MACE-MPA-0 (machine-learned potential) run on hexagonal intermetallic TiNbAl (space group #194) (remark: without LO-TO splitting) finished: highest-frequency Γ mode without LO–TO splitting = 348 cm^-1
PBEsol run on orthorhombic palladium arsenide Pd3As2(010) surface (space group #72), thickness t = 10.2 Å finished: electronic density of states near the Fermi level (within about 0.2 eV) = 0.473 states/eV per atom